First-principles data

| Formula | Space group | Method | Result |
|---|---|---|---|
| LaS2 | Pnma | r2SCAN+SOC | valence-band spin splitting 0.00 meV; valence-band spin-splitting coefficient α 0.00 eV Å; conduction band spin-splitting energy 0.00 meV; coefficient α of the linear-in-k spin splitting in the conduction band 0.00 eV Å |
| Cs2AgMg2F7 | I4/mmm | r2SCAN+SOC | valence-band spin splitting 0.00 meV; valence-band spin-splitting coefficient α 0.00 eV Å; conduction band spin-splitting energy 0.00 meV; coefficient α of the linear-in-k spin splitting in the conduction band 0.00 eV Å |
| TiGa2F8 | C2/m | r2SCAN+SOC | valence-band spin splitting 0.00 meV; valence-band spin-splitting coefficient α 0.00 eV Å; conduction band spin-splitting energy 0.00 meV; coefficient α of the linear-in-k spin splitting in the conduction band 0.00 eV Å |
| CaZn2Br6·6H2O | C2/m | r2SCAN+SOC | valence-band spin splitting 0.00 meV; valence-band spin-splitting coefficient α 0.00 eV Å; conduction band spin-splitting energy 0.00 meV; coefficient α of the linear-in-k spin splitting in the conduction band 0.00 eV Å |
| TiLiCsCl6 | P312 | r2SCAN+SOC | valence-band spin splitting 3 meV; conduction band spin-splitting energy 0.00 meV |
| ZrCaLi2S4 | P2/m | r2SCAN+SOC | valence-band spin splitting 0.00 meV; valence-band spin-splitting coefficient α 0.00 eV Å; conduction band spin-splitting energy 0.00 meV; coefficient α of the linear-in-k spin splitting in the conduction band 0.00 eV Å |
| Zn2SiO4-III | - | r2SCAN+SOC | valence-band spin splitting 0.00 meV; valence-band spin-splitting coefficient α 0.00 eV Å; conduction band spin-splitting energy 0.00 meV; coefficient α of the linear-in-k spin splitting in the conduction band 0.00 eV Å |
| KAgB2Br8 | R-3 | r2SCAN+SOC | valence-band spin splitting 0.00 meV; valence-band spin-splitting coefficient α 0.00 eV Å; conduction band spin-splitting energy 0.00 meV; coefficient α of the linear-in-k spin splitting in the conduction band 0.00 eV Å |
| ZnK2GeO4 | Pca2_1 | r2SCAN+SOC | valence-band spin splitting 0.00 meV; conduction band spin-splitting energy 0.00 meV |
| TiCs2I4Cl2 | C2/m | r2SCAN+SOC | valence-band spin splitting 0.00 meV; valence-band spin-splitting coefficient α 0.00 eV Å; conduction band spin-splitting energy 0.00 meV; coefficient α of the linear-in-k spin splitting in the conduction band 0.00 eV Å |
| Sr2Li3C6O6N6F | P6_3/m | r2SCAN+SOC | valence-band spin splitting 0.00 meV; valence-band spin-splitting coefficient α 0.00 eV Å; conduction band spin-splitting energy 0.00 meV; coefficient α of the linear-in-k spin splitting in the conduction band 0.00 eV Å |
| C2H16N2Na4O16P4Zn | P-1 | r2SCAN+SOC | valence-band spin splitting 0.00 meV; valence-band spin-splitting coefficient α 0.00 eV Å; conduction band spin-splitting energy 0.00 meV; coefficient α of the linear-in-k spin splitting in the conduction band 0.00 eV Å |
| GaCsTe2 | C2/c | r2SCAN+SOC | valence-band spin splitting 0.00 meV; valence-band spin-splitting coefficient α 0.00 eV Å; conduction band spin-splitting energy 0.00 meV; coefficient α of the linear-in-k spin splitting in the conduction band 0.00 eV Å |
| ScNa3Br6 | P-31c | r2SCAN+SOC | valence-band spin splitting 0.00 meV; valence-band spin-splitting coefficient α 0.00 eV Å; conduction band spin-splitting energy 0.00 meV; coefficient α of the linear-in-k spin splitting in the conduction band 0.00 eV Å |
| Ag3GaP2O8 | C2/m | r2SCAN+SOC | valence-band spin splitting 0.00 meV; valence-band spin-splitting coefficient α 0.00 eV Å; conduction band spin-splitting energy 0.00 meV; coefficient α of the linear-in-k spin splitting in the conduction band 0.00 eV Å |
| C14H20O2S | P1 | r2SCAN+SOC | valence-band spin splitting 0.00 meV; conduction band spin-splitting energy 0.00 meV |
| Cs2Hg2I4Br2·H2O | Pc | r2SCAN+SOC | valence-band spin splitting 22 meV; valence-band spin-splitting coefficient α 0.29 eV Å; conduction band spin-splitting energy 0.00 meV; coefficient α of the linear-in-k spin splitting in the conduction band 0.08 eV Å |
| HgAc2O2S2 | P-3m1 | r2SCAN+SOC | valence-band spin splitting 0.00 meV; valence-band spin-splitting coefficient α 0.00 eV Å; conduction band spin-splitting energy 0.00 meV; coefficient α of the linear-in-k spin splitting in the conduction band 0.00 eV Å |
| Pb2NaKBr6 | R3 | r2SCAN+SOC | valence-band spin splitting 12 meV; valence-band spin-splitting coefficient α 0.31 eV Å; conduction band spin-splitting energy 160 meV; coefficient α of the linear-in-k spin splitting in the conduction band 1.1 eV Å |
| Sr2LaBiO6 | P21/c | r2SCAN+SOC | valence-band spin splitting 0.00 meV; valence-band spin-splitting coefficient α 0.00 eV Å; conduction band spin-splitting energy 0.00 meV; coefficient α of the linear-in-k spin splitting in the conduction band 0.00 eV Å |
| LiCs2P | Cmcm | r2SCAN+SOC | valence-band spin splitting 0.00 meV; valence-band spin-splitting coefficient α 0.00 eV Å; conduction band spin-splitting energy 0.00 meV; coefficient α of the linear-in-k spin splitting in the conduction band 0.00 eV Å |
| C15H10O6Zn | P2/c | r2SCAN+SOC | valence-band spin splitting 0.00 meV; valence-band spin-splitting coefficient α 0.00 eV Å; conduction band spin-splitting energy 0.00 meV; coefficient α of the linear-in-k spin splitting in the conduction band 0.00 eV Å |
| Ga2KCsCl8 | R-3 | r2SCAN+SOC | valence-band spin splitting 0.00 meV; valence-band spin-splitting coefficient α 0.00 eV Å; conduction band spin-splitting energy 0.00 meV; coefficient α of the linear-in-k spin splitting in the conduction band 0.00 eV Å |
| C17H15N5O2 | P1 | r2SCAN+SOC | valence-band spin splitting 1 meV; conduction band spin-splitting energy 0.00 meV |
| C26H26O8 | P-1 | r2SCAN+SOC | valence-band spin splitting 0.00 meV; valence-band spin-splitting coefficient α 0.00 eV Å; conduction band spin-splitting energy 0.00 meV; coefficient α of the linear-in-k spin splitting in the conduction band 0.00 eV Å |
| C10H18N2O7 | Pc | r2SCAN+SOC | valence-band spin splitting 1 meV; conduction band spin-splitting energy 0.00 meV |
| C8H8N2OS | P-1 | r2SCAN+SOC | valence-band spin splitting 0.00 meV; valence-band spin-splitting coefficient α 0.00 eV Å; conduction band spin-splitting energy 0.00 meV; coefficient α of the linear-in-k spin splitting in the conduction band 0.00 eV Å |
| SnRbS4 | P2_1/c | r2SCAN+SOC | valence-band spin splitting 0.00 meV; valence-band spin-splitting coefficient α 0.00 eV Å; conduction band spin-splitting energy 0.00 meV; coefficient α of the linear-in-k spin splitting in the conduction band 0.00 eV Å |
| Ag2LaCl5 | C2/c | r2SCAN+SOC | valence-band spin splitting 0.00 meV; valence-band spin-splitting coefficient α 0.00 eV Å; conduction band spin-splitting energy 0.00 meV; coefficient α of the linear-in-k spin splitting in the conduction band 0.00 eV Å |
| Mg2Al2S5 | P-3m1 | r2SCAN+SOC | valence-band spin splitting 0.00 meV; valence-band spin-splitting coefficient α 0.00 eV Å; conduction band spin-splitting energy 0.00 meV; coefficient α of the linear-in-k spin splitting in the conduction band 0.00 eV Å |
| GaInF4 | C2/c | r2SCAN+SOC | valence-band spin splitting 0.00 meV; valence-band spin-splitting coefficient α 0.00 eV Å; conduction band spin-splitting energy 0.00 meV; coefficient α of the linear-in-k spin splitting in the conduction band 0.00 eV Å |
| Ga2Te2Se | Imm2 | r2SCAN+SOC | valence-band spin splitting 10 meV; valence-band spin-splitting coefficient α 0.49 eV Å; conduction band spin-splitting energy 7 meV |